Calculated properties

RuCpEt(CO)2 adsorbed on TiN(111), with a full layer of O in the places of the next N, adsorbed without dissociation, 1.08/nm² | rev-vdW-DF2 (remark: not checked against measurements; an idealized termination) | E_ads (negative for stable adsorption): -0.55 eV